Calculated properties

crystal & space group & system & method & remark & result \\
\hline
quartz (silicon(IV) oxide) & P3$_2$21, #154 & sulfur–sulfur complex (S$_{O}$–S$_{O}$), charge +1, spin 1/2, about C2 symmetry, nucleus: O with 2 Si at 1.60 to 1.63 Å, 3.06 Å from the atom with the most spin, mean of 2 alike & DD-PBE0 on HSE06 geometries & - & isotropic part of the ¹⁷O hyperfine tensor -1.97 MHz; A$_{dip}$(¹⁷O) (A∥ = A$_{iso}$ + 2A_dip) -0.91 MHz; nuclear quadrupole coupling constant of ¹⁷O -5.29 MHz; atomic spin population (Voronoi partitioning) 0.006 electrons \\
the reaction CHCHCHCHCHCHO* + O* → CHCHCCHCHCHO* + OH* on Rh(100) & - & - & rev-vdW-DF2 & - & transition-state C–H bond length for the bond being broken 1.41 Å; length of the forming H-O bond in the transition state 1.27 Å; modulus of the imaginary harmonic frequency of the transition structure on a rigid slab 1638 cm-1; net adsorbate charge at the transition state from Bader analysis -1.32 e; E$_{ZPE}$(TS) − E$_{ZPE}$(IS) -0.14 eV \\
amorphous In-Ga mixed oxide with a molar In-to-Ga ratio of 2:1 & - & O atom (bonded to 4 In; to 4 In and 1 Ga without the defect; 3.65 Å from the defect) at interstitial H (charge +1; as a hydroxyl; nearest metals In at 2.3 Å, In at 2.6 Å, In at 2.7 Å, In at 2.7 Å and Ga at 3.0 Å) & LAK on r²SCAN geometries & such values missed their lab check; a learned potential made the glass & ¹⁷O C_Q 1.61 MHz \\
the reaction CCCC(CF2)O* → CCCC(CF)O* + F* on Al/Cu-terminated θ-CuAl2(101) & - & - & RPBE//rev-vdW-DF2 & the surface itself rearranges & transition-state energy relative to the adsorbed reactant 0.68 eV \\
zinc-blende GaSb & F-43m & Cu on Ga's site, net spin 1 μB at charge -1 and 0 μB at charge -2 & HISS & depends on the cell's size; such values missed their lab check & vertical PL energy, conduction band electron captured by the defect at q = -1 0.76 eV; optical ionization energy (vertical) for electron detrapping from charge -2 0.86 eV; vertical emission energy for radiative capture of a hole by the defect in charge state -2 0.22 eV; vertical photoionisation energy for hole release from charge state -1 0.31 eV \\
Al2O3 on Al0.25Ga0.75N(0001) & - & O vacancy (charge +1; spin moment 1 μB; 3.0 Å into the amorphous Al2O3 from the interface at the Ga face (0001) of Al0.25Ga0.75N; nearest its centre are Al at 2.0 Å, Al at 2.2 Å and O at 2.2 Å) in a stack & PBEsol on HSE06 geometries & atoms' shifts narrowly missed their lab check; one small model of the interface; the glass has partly ordered & change in initial-state Al 2p binding energy caused by the defect at one atom 2.0 Å from its centre 0.52 eV; change in initial-state Al 2p binding energy caused by the defect at one atom 2.2 Å from its centre 0.39 eV; change in initial-state O 1s binding energy caused by the defect at one atom 2.2 Å from its centre 0.18 eV; change in initial-state Al 2p binding energy caused by the defect at one atom 2.3 Å from its centre 0.42 eV; change in initial-state Al 2p binding energy caused by the defect at one atom 2.4 Å from its centre 0.42 eV; mean initial-state O 1s core-electron binding energy shift (ΔCEBE) induced by the defect on 3 atoms lying 2.5 Å from its centre 0.76 eV \\
reaction Ir(C2H4)2(Cp)* → Ir(C2H4)2* + (Cp)* on Ir(111) precovered with 7.4 O per nm² & - & surface cell area 1.61 nm² & rev-vdW-DF2 & this method missed its lab check on clean surfaces' barriers; the barrier may be far too high, as the path may not begin at the reactant's lowest pose; any barrier to entering the layer is left out; DFT didn't follow the whole path & transition-state energy relative to the gas-phase reactant 0.19 eV \\
Be substituted at the Zr position in non-crystalline Zr$_{41}$Si$_{11}$N$_{48}$ & - & arithmetic mean over sites & RPBE on r²SCAN geometries & not checked against measurements; a learned potential made the glass; only 1 site gave a value; sites were chosen for an easy hop of the host's atom & E$_b$(solute–V_Zr), neighbouring pair, positive for attraction -0.49 eV; activation energy of the vacancy hop relative to that of Zr itself (difference in barriers minus vacancy binding) -0.50 eV \\
free-standing monolayer 1H-MoS$_2$ at 4% biaxial tension with two S vacancies, one in each face and as close as possible, plus one adsorbed Na atom & - & - & rev-vdW-DF2 on r²SCAN+rVV10 geometries & the same calculation in r2SCAN+rVV10 missed its lab check & E$_{sheet}$ + E$_{free}$ atom − E$_{sheet}$+atom at the most stable site 2.36 eV; lowest-energy-site energy with respect to an adatom on the pristine monolayer -0.57 eV \\
GaN(0001) surface with 3/4 of the topmost Ga atoms terminated by OH and the remaining 1/4 by H$_2$O & - & surface O atom (bonded to Mo of the adsorbate; accepting an H bond from O; 1.6 Å above the adsorbate-free surface's top heavy atom) beside reacted MoF6 (turned into F6MoO (with O from the slab, on Ga)), coverage = 0.95/nm2 & HSE06 ΔSCF on r²SCAN+rVV10 geometries & its lab check passed, but had no case like this; the slab has an unscreened polarization field; the surface is metastable, as it has a lower form; the slab's own field lowers the top's lines by roughly 0.2 eV against the substrate's; other products may be lower; less sure, as electrons probably drifted into a level that the hole pulls down & O 1s core ionization energy (relative to the vacuum level of the surface with no adsorbate, calibrated using one experimental peak) 537.18 eV \\
surface dissociation step CH$_3$C(CH)OH* + * → CH$_3$C(CH)O* + H* on Al/Ru-terminated RuAl(110) & - & - & harmonic transition-state theory on r²SCAN+rVV10//rev-vdW-DF2 & the same calculation in rev-vdW-DF2 missed its lab check on barriers; the slab's lower magnetic state isn't used & log10 k$_{fwd}$ (s⁻¹) at 200 °C 7.9; log10 k$_{fwd}$ (s⁻¹) at 300 °C 8.8; log10 k$_{fwd}$ (s⁻¹) at 400 °C 9.4; log10 of the reverse rate constant in s⁻¹ at 300 °C, per site at unit coverages -1.3 \\
the gas-phase protolysis Rh(Me-amd)(CO)2 + CH3SH → Rh(CH3S)(CO)2 + HMe-amd & - & HMe-amd: N,N'-dimethylacetamidine, Me-amd: N,N'-dimethylacetamidinate & PBE0-D3(BJ)//ωB97X-D3(BJ) & the same calculation in ωB97M-V missed its lab check on transition metals' reaction enthalpies & enthalpy change from reactants to products at 298 K 46.6 kJ/mol \\
first transition state of HF-mediated Si-C bond cleavage in water for Si(OH)$_3$-CH$_3$, a cluster representing low-k organosilicate glass (OSG) & - & 1 further explicit water, etchant at 1 mol/L, associative path; at this point: Si-F forms & B3LYP-D4/C-PCM & - & Si–C distance to the leaving group 1.866 Å; absolute value of the imaginary frequency 180 cm-1; length of the forming Si–F bond 2.314 Å; ∠(forming bond, bond to LG) 84 degrees \\
amorphous In-Ga-Zn-O (In:Ga:Zn = 1:1:2) & - & O atom (bonded to 3 In and 1 Ga at 1.89 to 2.39 Å), pristine, quenched model 7 & HSE06 on r²SCAN geometries & such values missed their lab check; a learned potential made the glass & ¹⁷O C_Q 2.20 MHz \\
Al–N bond oxidation in Al(OH)$_2$(H$_2$O)-NH$_2$ (AlN cluster model) by aqueous Br$_2$ & - & stepwise oxidation mechanism, 3 additional explicit waters, etchant concentration 1 mol/L & PBE0-D3(BJ)/SMD//B3LYP-D4 & this method missed its lab check; includes the metal's uptake of water; the metal may hold too few waters & Gibbs free energy of association of the separated reactants into the reactant complex at 25 °C 21.6 kJ/mol; G$_{rel}$ of the 1st TS (forming N–Br bond, 25 °C, zero at separated reactants) 91.7 kJ/mol; relative free energy of intermediate 1 from the separated reactants, bond intact and no new group except water on the metal, 25 °C 21.2 kJ/mol; ΔG of INT2 relative to the separated reactants (bond intact, oxidant cleaved, no new non-water ligand on the metal, 25 °C) 12.4 kJ/mol; relative Gibbs energy of the post-reaction complex (25 °C, separated reactants as zero) 0.5 kJ/mol \\
N$_2$H$_4$* → NH$_2$NH* + H* on Cp-precovered Ru(10$\bar{1}$5) (1.8 Cp/nm²) & - & surface cell area 1.69 nm² & optB88-vdW//rev-vdW-DF2 & not checked against measurements & energy change of the surface reaction, each species adsorbed on its own -0.56 eV \\
amorphous In-Ga-Zn-O (In:Ga:Zn = 2:1:2) & - & O atom (bonded to 2 Ga and 2 Zn; 2.71 Å from the defect) at interstitial H (charge -1; as H on metal; nearest metals Zn at 1.7 Å, Ga at 2.0 Å, Zn at 2.0 Å, Ga at 3.1 Å and Zn at 3.2 Å) & r²SCAN & such values missed their lab check; a learned potential made the glass; usually not the lowest form at this charge & ¹⁷O C_Q 2.56 MHz; η$_Q$ 0.83 \\
clean (001)-oriented C54 TiSi$_2$ surface & - & surface Ti atom (bonded to 8 Si, and to Cl and W of the adsorbate; level with the adsorbate-free surface's top heavy atom; one of 2 alike) beside reacted WCl5 (split into Cl4W (on Si and Ti) and Cl (on Ti)), coverage = 0.64/nm2 & PBEsol ΔSCF on r²SCAN+rVV10 geometries & its lab check passed, but had no case like this; the thin slab distorts; the surface is metastable, as it has a lower form; other products may be lower & titanium 2p3/2 core-electron binding energy shift (ΔCEBE) from the same level in the substrate 0.64 eV \\
gaseous CrO2Et2⁺ & - & doublet, rearranged, cation of: diethyldioxochromium & ωB97X-D3(BJ) & - & shortest Cr–O interatomic distance 1.540 Å; shortest Cr–C interatomic distance 2.272 Å \\
low-density a-InGaZnO$_4$ (ρ = 5.53 g/cm³) & - & In atom (neighbours O at 2.08, 2.09, 2.17, 2.18 and 2.23 Å; nearest metal Ga at 2.96 Å; 4.73 Å from the defect) at an O vacancy with one H 3.2 Å away (charge 0; as H on metal; the missing O was bonded to 3 In and 1 Ga; the metals nearest to the vacant site are In at 1.9 Å, Zn at 2.1 Å, In at 2.3 Å, Ga at 3.0 Å and Ga at 3.5 Å) & r²SCAN & a learned potential made the glass; this form is never the stable one in HSE06 & spin-up minus spin-down s-electron count in the atomic PAW sphere 0.004 electrons; n$_p$↑ − n$_p$↓ within the atomic PAW sphere 0.001 electrons; d-projected spin population within the atomic PAW sphere 0.001 electrons \\
a-Al$_2$O$_3$/a-SiO$_2$ stack & - & O vacancy (charge +2; 4.8 Å into the amorphous SiO2 from the interface; nearest its centre are O at 2.5 Å, O at 2.6 Å and Si at 2.6 Å) in a stack & PBEsol on HSE06 geometries & atoms' shifts narrowly missed their lab check; one small model of the interface; atoms move off their sites & change in initial-state Si 2p binding energy caused by the defect at one atom 3.1 Å from its centre 0.98 eV; change in initial-state O 1s binding energy caused by the defect at one atom 3.2 Å from its centre 1.06 eV; change in initial-state O 1s binding energy caused by the defect at one atom 3.6 Å from its centre 1.18 eV; change in initial-state O 1s binding energy caused by the defect at one atom 3.7 Å from its centre 0.90 eV; change in initial-state Si 2p binding energy caused by the defect at one atom 3.8 Å from its centre 0.85 eV; initial-state ΔBE(Si 2p) due to the defect (single atom, 3rd highest ΔBE of 3 site types 3.9 Å from defect center) 0.90 eV \\
monoclinic ZrO$_2$, space group P21/c, doped with thulium (6.25% of cation sites) and containing 1.56% compensating oxygen vacancies & - & no applied stress, one SQS realization with cell contents Zr$_{30}$Tm$_2$O$_{63}$ & r²SCAN & not checked against measurements & E − E_Pca2_1 -42.9 meV per formula unit \\
the gas-phase dissociative ionization e⁻ + Ir(Me-amd) → Ir⁺ + Me-amd + 2 e⁻ & - & Me-amd: N,N'-dimethylacetamidinato & CCSD(T)//ωB97X-D3(BJ) & not checked against measurements; a large triples correction; includes a large, rough spin-orbit shift; a ground state's spin is unsure & thermodynamic energy threshold E$_{thr}$ at 0 K 11.85 eV \\
amorphous In-Ga mixed oxide with a molar In-to-Ga ratio of 3:1 & - & O atom (neighbours Ga at 1.86 Å (which has 5 O), In at 2.19 Å (6 O), In at 2.23 Å (4 O), In at 2.24 Å (6 O); 3.26 Å from the defect) at an O vacancy holding one H (charge -1; as H on metal; the missing O was bonded to 4 In; nearest metals In at 2.0 Å, In at 2.3 Å, In at 2.3 Å, In at 2.3 Å and In at 3.6 Å) & r²SCAN & such values missed their lab check; a learned potential made the glass; it may ionize in a larger cell; metals trap two of the electrons, and in HSE06 such forms are almost never as stable as charge +1; the sign means little, as η is near 1 & ¹⁷O C_Q -2.58 MHz; η$_Q$ 0.95 \\
reaction iPr-amd* → CH3CH(CH3)NC(CH2)NCH(CH3)CH3* + H* on Co/Si-terminated CoSi2(110) & - & iPr-amd: N,N'-diisopropylacetamidinate & optB88-vdW//rev-vdW-DF2 & not checked against measurements & energy change of the surface reaction, each species adsorbed on its own 0.49 eV \\
amorphous In-Ga oxide (In:Ga = 1:5) & - & O atom (of a hydroxyl; neighbours Ga at 2.07 Å (which has 5 O), In at 2.24 Å (6 O), In at 2.26 Å (6 O); H at 0.978 Å; 0.98 Å from the defect) at interstitial H (charge +1; as a hydroxyl; nearest metals In at 2.4 Å, Ga at 2.5 Å, In at 2.6 Å, Ga at 3.0 Å and Ga at 3.4 Å), 1 eV broadening, energy scale calibrated to ZnO's measured peak & LAK with a full core hole on r²SCAN geometries & not checked against measurements; a learned potential made the glass & absolute height of the 1st of 3 peaks in the oxygen K-edge absorption spectrum 1.59 Mb; σ$_{abs}$ at O K-edge peak 2 of 3 0.79 Mb; photoabsorption cross-section σ at the 3rd of 3 O K-edge peaks 0.75 Mb \\
amorphous In-Zn mixed oxide with a molar In-to-Zn ratio of 1:3 & - & Zn atom (bonded to 4 O; 2.42 Å from the defect) at two interstitial H from a split H2 (charge 0; as one H on metal and a hydroxyl; the metals nearest to either H are Zn at 1.6 Å, Zn at 2.3 Å, Zn at 2.4 Å, Zn at 2.4 Å and Zn at 2.6 Å) & r²SCAN & not checked against measurements; a learned potential made the glass; with the core hole its sign may differ & initial-state ΔBE(Zn 1s) vs. the Zn mean in the defect-free film 0.28 eV; Zn 1s BE shift (initial state only, same atom, defective minus pristine) 0.38 eV \\
CH$_3$OH* → CH$_3$O* + H* on Mo(110) precovered with 3.6 PF$_3$/nm² & - & surface cell area 1.12 nm² & optB88-vdW//rev-vdW-DF2 & the same calculation in rev-vdW-DF2 missed its lab check on clean surfaces' barriers & transition-state energy relative to the adsorbed reactant 0.48 eV; reverse barrier referenced to the products adsorbed separately 1.84 eV; ΔE$_{TS}$ relative to the clean surface (gas-phase reference for both) -0.21 eV \\
InSb (indium monoantimonide) & - & indium-site manganese & DD-RSH-CAM & a further charge may be stable; this method missed its lab check & highest thermodynamically stable charge state 0.00 e; minimum stable charge state -1 e \\
the third intermediate in the aqueous cleavage of the Ti-O bond of TiF3-OTi(OH)3 (a cluster model of TiO2) by HF2⁻ & - & 3 further explicit waters, etchant at 1 mol/L, a path on which the metal first binds the new group; at this point: with the bond whole and a new group other than water on the metal & ωB97M-V/SMD//B3LYP-D4 & - & Ti-O Wiberg bond order (bond to the leaving group) 0.47 \\
zinc-blende cadmium monosulfide & F$\bar{4}$3m, #216 & cadmium-site barium & DD-RSH-CAM & - & (0/2+) defect level above the top of the valence band 0.38 eV; (0/2+) defect level below the bottom of the conduction band 2.30 eV \\
gaseous PtBr2 & - & name: platinum dibromide & binary-encounter-Bethe (BEB) theory on G0W0 levels//ωB97X-D3(BJ) & not checked against measurements & total ionization cross section at an incident electron energy of 100 eV 14.0 Å²; total ionization cross section at an incident electron energy of 200 eV 10.9 Å²; total ionization cross section at an incident electron energy of 500 eV 6.28 Å²; total ionization cross section at an incident electron energy of 1000 eV 3.78 Å² \\